DFT results

Compound & Space group & System & Functional & Remark & Result & expt. \\
\hline
AgBaSbSe3 (001) surface & No. 11 & film thickness 9.0 Å & hybrid DFT (HSE06) & - & calculated VBM–CBM gap 2.01 eV & - \\
MnFe2Rh9 & P4/mmm & neutral Rh vacancy (site 1 of 4), 48-atom cell & GAM & not the ground state & electronic DOS in a window of about ±0.4 eV centered on the Fermi energy 1.239 states/eV per atom; spin polarization near the Fermi level 8.02 %; largest on-site spin moment 3.860 μB & - \\
CuPdCs2Cl6 & No. 139 & neutral Cl vacancy defect (next to 1 Cu and 1 Pd), 30-atom supercell, elemental reference states & optPBE-vdW & doubtful: it includes the strain energy of another functional's geometry & E_f 1.56 eV & - \\
TlRbC2O6 & No. 148 & neutral He at an interstitial site, 40-atom supercell, elemental reference states & DFT (LDA) & doubtful: it includes the strain energy of another functional's geometry & E_f 0.01 eV & - \\
Nb6IrAu & Pm-3 & - & PET-OMat-S (machine-learned potential) & - & K_0 192 GPa & - \\
Co8V5 (10-11) surface & No. 166 & film thickness 7.8 Å & DFT (PBEsol) & doubtful & largest on-site spin moment 1.172 μB & - \\
AlCo4B & No. 97 & - & DFT (PBEsol) & - & magnetization M 0.64 μ_B/atom & - \\
ScI3 & R-3 & - & WC & doubtful: it includes the strain energy of another functional's geometry & formation energy from the elements -1.48 eV per atom & formation enthalpy -552 kJ/mol (FeCl3 type, 298 K) \\